Formula & Space group & Functional & Result & experiment \\
\hline
FeHfN2 & R-3m & DFT (r2SCAN) & density ρ 10.06 g/cm^3; formation energy with respect to competing phases 92 meV per atom; cohesive energy (E_coh) 6.20 eV atom⁻¹; density of states at the Fermi energy 0.28 per eV per atom & - \\
GdCr3Ge2 & No. 191 & DFT (r2SCAN) & density ρ 7.12 g/cm^3; formation energy with respect to competing phases 180 meV per atom; cohesive energy (E_coh) 3.95 eV atom⁻¹; density of states at the Fermi energy 0.44 per eV per atom & - \\
Cs2Tl3I5Br2 & Amm2 & r2SCAN+rVV10 & density ρ 5.32 g/cm^3; formation energy with respect to competing phases 31 meV per atom; cohesive energy (E_coh) 2.60 eV atom⁻¹ & - \\
Na2EuTa2O7 & I4/mmm & DFT (r2SCAN) & density ρ 7.09 g/cm^3; formation energy with respect to competing phases 13 meV per atom; cohesive energy (E_coh) 6.29 eV atom⁻¹; density of states at the Fermi energy 0.23 per eV per atom & - \\
lithium calcium borate & No. 176 & DFT (r2SCAN) & density ρ 2.58 g/cm^3; formation energy with respect to competing phases 33 meV per atom; cohesive energy (E_coh) 5.90 eV atom⁻¹ & - \\
nickel monoselenide & No. 194 & DFT (r2SCAN) & density ρ 7.05 g/cm^3; formation energy with respect to competing phases 29 meV per atom; cohesive energy (E_coh) 3.91 eV atom⁻¹ & NiSe (mäkinenite, R3m): density = 7.23 g/cm³; NiSe (phase not stated): cohesive energy = 728 kJ/mol (heats of formation) \\
Mn3Se2S & No. 63 & DFT (r2SCAN) & density ρ 5.21 g/cm^3; formation energy with respect to competing phases 27 meV per atom; cohesive energy (E_coh) 3.92 eV atom⁻¹ & - \\
NbMo2B6 & No. 191 & DFT (r2SCAN) & density ρ 7.25 g/cm^3; formation energy with respect to competing phases 115 meV per atom; cohesive energy (E_coh) 6.53 eV atom⁻¹; density of states at the Fermi energy 0.42 per eV per atom & - \\